DFT results

trigonal Se (P3₂21, No. 154), +0.8% biaxial strain in the (0001) plane by r2SCAN+D3(BJ) => theoretical band gap 0.7 eV [expt.: unstrained Se (grey (trigonal), P3121): band gap 1.8 eV]
CoF2 (P42/mnm) by HSE06 hybrid DFT => theoretical band gap 5.0 eV